First-principles data

DFT (r2SCAN) predicts that Mn(BH4)2 (I41/acd) has an elastic constant (C11) of 44.9 GPa, an elastic constant (C12) of 14.6 GPa, an elastic constant (C13) of 25.9 GPa, an elastic constant (C33) of 62.7 GPa, an elastic constant (C44) of 21.8 GPa and an elastic constant (C66) of 7.6 GPa.

DFT (r2SCAN) predicts that Li4CrNbTe2O12 (P1) has an effective density of valence states at 300 K of 1.2e+20 per cm³, a distance to the next valence band of its spin of 0.23 eV and a distance to the valence top of the other spin of 1.48 eV.

DFT (r2SCAN) gives ZrCuSi (I4/mmm, no. 139) a volume of 15.6 Å³/atom.

DFT (r2SCAN) gives Ba₃SrAu₃ (P2₁/m, no. 11) a states at the Fermi level per eV per atom of its element (Ba 5d) of 0.74, a states at the Fermi level per eV per atom of its element (Sr 4d) of 0.51 and a states at the Fermi level per eV per atom of its element (Au 5d) of 0.022.

DFT (r2SCAN) predicts that LiInGeO₄ (Pnma, no. 62) has a quadrupole coupling size (In) of 111 MHz, a highest NQR line (In) of 17.8 MHz, a field gradient Vzz (Ge) of -6.51 ×10²¹ V/m², a field gradient's asymmetry (Ge) of 0.85, a quadrupole coupling size (Ge) of 30.8 MHz and a highest NQR line (Ge) of 4.82 MHz.

DFT (r2SCAN) gives Hf₂CrPt (P4/mmm, no. 123) a log moment slope with log volume of 4.09 and a hydrostatic bulk modulus of 164 GPa.

DFT (r2SCAN) gives MnCrN2 (P63/mmc) a volume of 8.9 Å³/atom.

DFT (r2SCAN) predicts that Ti5Zn2Ga (I4/mmm) has a reflectance (450 nm) of 50 %, a reflectance (550 nm) of 54 %, a reflectance (633 nm) of 56 % and a reflectance (650 nm) of 56 %.

r2SCAN+rVV10 gives KPbBr₃ (R3c, no. 161) a nearest neighbours (Pb–Br) of 3.01 Å and a nearest neighbours (K–Br) of 3.23 Å.

DFT (r2SCAN) gives HfTaSb (I4/mmm, no. 139) a states at the Fermi level of 0.40 per eV per atom.

DFT (r2SCAN) gives Rb2TlSbF6 (R3) an electron density of states mass of 1.8 m_e, an effective density of conduction states at 300 K of 6.1e+19 per cm³, a distance to the next conduction band of 0.42 eV, a hole mass of 1.9 m_e, a hole density of states mass of 1.8 m_e and an effective density of valence states at 300 K of 6e+19 per cm³.

r2SCAN+rVV10 predicts that C5H9NO4 (Ibam) has an electrons per atom (filled shells, C 2p) of 2.5, a band centre from the valence band top (filled shells, C 2p) of -4.32 eV, an electrons per atom (filled shells, H 1s) of 0.5, a band centre from the valence band top (filled shells, H 1s) of -5.79 eV, an electrons per atom (filled shells, O 2p) of 4.7 and a band centre from the valence band top (filled shells, O 2p) of -2.77 eV.

DFT (r2SCAN) predicts that HgTl (Pm-3m) has a calculated band gap of 0.00 eV.

DFT (r2SCAN) predicts that Sc₂Pd₃Al (P-3m1, no. 164) has a states at the Fermi level of 0.54 per eV per atom.

hybrid DFT (HSE06) gives CuAu₂F₈ (P-1, no. 2) a calculated least direct gap of 3.65 eV and a calculated band gap with spin-orbit coupling of 3.59 eV.

DFT (r2SCAN) gives TiPdIn₂ (P4/mmm, no. 123) a bulk modulus of 109 GPa.